DD-RSH-CAM predicts that V_Zn in O5PdSr2Zn in Cmc2_1 has a double acceptor level (-1/-2) above Ev of 2.81 eV and a double acceptor level (-1/-2) below Ec of 0.13 eV.

r2SCAN meta-GGA gives the random-alloy phase of Zr0.625Hf0.375O2 in Pbca an alloy mixing energy E_mix of 0.4 meV per atom, a regular-solution interaction parameter of 0.005 eV per shared site, a ρ of 7.70 g/cm³ and a volume in excess of the Vegard's law prediction of 0.0 %.

r²SCAN+rVV10 predicts that the (110) surface of Hg2CdSeS2 in Cmc21 (ending in HgCdSeS over HgCdSeS, from the bulk band edges) has an electron affinity (EA) of 5.50 eV.

HSE06 hybrid DFT predicts that interstitial H in CdPtGeO5 in C2/c (remark: further charges may be stable) has a transition level (+1/-1) above Ev of 1.70 eV and a transition level (+1/-1) below Ec of 0.66 eV.